Simulation summary

compound; space group; theory; largest magnitude of the magnetisation integrated over one Ni-centred atomic sphere [Bohr magnetons]
Ni(UO2)2(PO4)2·12H2O; P-1; HSE; 1.75